Calculated properties

crystal; system; method; remark; result
amorphous In-Ga oxide (In:Ga = 1:5); O atom (neighbours Ga at 1.88 Å (which has 5 O), Ga at 1.88 Å (5 O), Ga at 1.97 Å (5 O)), defect-free, quenched sample 4, 1 eV broadening, energy scale calibrated to ZnO's measured peak; LAK with a full core hole on r2SCAN geometries; "such values missed their lab check; a learned potential made the glass"; "rising-edge energy at 0.25 Mb in the O K-edge absorption spectrum 532.44 eV; centroid energy of the O K-edge absorption spectrum between 528 and 548 eV 538.99 eV; photon energy of the 1st of 2 absorption maxima at the oxygen K edge 535.0 eV; energy position of oxygen K-edge XANES peak 2 of 2 539.9 eV"
amorphous 3:2:1 indium-gallium-zinc oxide; O atom (neighbours Ga at 1.86 Å (which has 5 O), In at 2.10 Å (6 O), In at 2.12 Å (6 O)), non-defective cell, melt-quench realization 7, spectrum broadened by 1 eV, photon energies calibrated using the experimental ZnO peak; r2SCAN with a full core hole; "such values missed their lab check; a learned potential made the glass"; "rising-edge energy at 0.25 Mb in the O K-edge absorption spectrum 531.93 eV; centroid energy of the O K-edge absorption spectrum between 528 and 548 eV 538.61 eV; photon energy of the 1st of 3 absorption maxima at the oxygen K edge 533.4 eV; energy position of oxygen K-edge XANES peak 2 of 3 534.7 eV; O K-edge absorption peak energy (3rd of 3 peaks) 540.0 eV"
amorphous 2:1:3 indium-gallium-zinc oxide; O atom (neighbours Zn at 1.96 Å (which has 4 O), In at 2.07 Å (5 O), In at 2.16 Å (5 O), In at 2.37 Å (6 O)), non-defective cell, melt-quench realization 6, spectrum broadened by 1 eV, photon energies calibrated using the experimental ZnO peak; r2SCAN with a full core hole; "such values missed their lab check; a learned potential made the glass"; "rising-edge energy at 0.25 Mb in the O K-edge absorption spectrum 531.36 eV; centroid energy of the O K-edge absorption spectrum between 528 and 548 eV 538.42 eV; photon energy of the 1st of 4 absorption maxima at the oxygen K edge 532.9 eV; energy position of oxygen K-edge XANES peak 2 of 4 535.2 eV; O K-edge absorption peak energy (3rd of 4 peaks) 538.2 eV; photon energy of the 4th of 4 absorption maxima at the oxygen K edge 544.5 eV"
non-crystalline Ga-Zn oxide of metal composition Ga:Zn = 5:1; "O atom (of a hydroxyl; neighbours Ga at 1.92 Å (which has 5 O), Ga at 1.95 Å (4 O); H at 0.989 Å; 0.99 Å from the defect) at interstitial H (charge +1; as a hydroxyl; nearest metals Ga at 2.4 Å, Ga at 2.4 Å, Ga at 2.4 Å, Ga at 2.5 Å and Ga at 2.9 Å), broadened by 1 eV, energy scale aligned to the experimental peak of ZnO"; LAK with a full core hole on r2SCAN geometries; "such values missed their lab check; a learned potential made the glass"; "rising-edge energy at 0.25 Mb in the O K-edge absorption spectrum 534.51 eV; centroid energy of the O K-edge absorption spectrum between 528 and 548 eV 539.66 eV; X-ray energy at which the O K-edge absorption has its only peak 538.5 eV"
non-crystalline Ga-Zn oxide of metal composition Ga:Zn = 1:2; "O atom (neighbours Ga at 1.86 Å (which has 4 O), Ga at 1.88 Å (4 O), Zn at 2.02 Å (4 O); 3.78 Å from the defect) at an O vacancy (charge 0; the missing O was bonded to 1 Ga and 2 Zn; nearest metals Zn at 1.4 Å, Ga at 1.5 Å, Zn at 2.2 Å, Ga at 3.2 Å and Ga at 3.5 Å), broadened by 1 eV, energy scale aligned to the experimental peak of ZnO"; r2SCAN with a full core hole; "such values missed their lab check; a learned potential made the glass"; "rising-edge energy at 0.25 Mb in the O K-edge absorption spectrum 532.71 eV; centroid energy of the O K-edge absorption spectrum between 528 and 548 eV 538.66 eV; photon energy of the 1st of 2 absorption maxima at the oxygen K edge 534.3 eV; energy position of oxygen K-edge XANES peak 2 of 2 545.8 eV"
amorphous 1:1:2 indium-gallium-zinc oxide; O atom (neighbours Ga at 1.82 Å (which has 4 O), Ga at 1.86 Å (4 O), Zn at 1.98 Å (4 O)), non-defective cell, melt-quench realization 8, spectrum broadened by 1 eV, photon energies calibrated using the experimental ZnO peak; LAK with a full core hole on r2SCAN geometries; "such values missed their lab check; a learned potential made the glass"; "rising-edge energy at 0.25 Mb in the O K-edge absorption spectrum 532.70 eV; centroid energy of the O K-edge absorption spectrum between 528 and 548 eV 538.52 eV; X-ray energy at which the O K-edge absorption has its only peak 535.2 eV"
amorphous 3:1:1 indium-gallium-zinc oxide; O atom (neighbours In at 2.12 Å (which has 5 O), In at 2.15 Å (5 O), In at 2.18 Å (6 O), In at 2.36 Å (6 O)), non-defective cell, melt-quench realization 5, spectrum broadened by 1 eV, photon energies calibrated using the experimental ZnO peak; r2SCAN with a full core hole; "such values missed their lab check; a learned potential made the glass"; "rising-edge energy at 0.25 Mb in the O K-edge absorption spectrum 531.54 eV; centroid energy of the O K-edge absorption spectrum between 528 and 548 eV 538.33 eV; photon energy of the 1st of 3 absorption maxima at the oxygen K edge 533.0 eV; energy position of oxygen K-edge XANES peak 2 of 3 539.7 eV; O K-edge absorption peak energy (3rd of 3 peaks) 546.5 eV"
a-InGaZnO4 at a low density of 5.24 g/cm³; "O atom (neighbours Ga at 1.85 Å (which has 4 O), Zn at 1.93 Å (4 O), In at 2.17 Å (6 O); 3.27 Å from the defect) at an O vacancy (charge 0; the missing O was bonded to 1 Ga and 2 Zn; nearest metals Ga at 1.6 Å, Zn at 1.7 Å, Zn at 2.1 Å, Zn at 2.9 Å and Ga at 3.0 Å), broadened by 1 eV, energy scale aligned to the experimental peak of ZnO"; r2SCAN with a full core hole; "such values missed their lab check; a learned potential made the glass; includes a lasting rearrangement of the glass"; "rising-edge energy at 0.25 Mb in the O K-edge absorption spectrum 531.86 eV; centroid energy of the O K-edge absorption spectrum between 528 and 548 eV 538.49 eV; photon energy of the 1st of 3 absorption maxima at the oxygen K edge 537.4 eV; energy position of oxygen K-edge XANES peak 2 of 3 543.7 eV; O K-edge absorption peak energy (3rd of 3 peaks) 545.8 eV"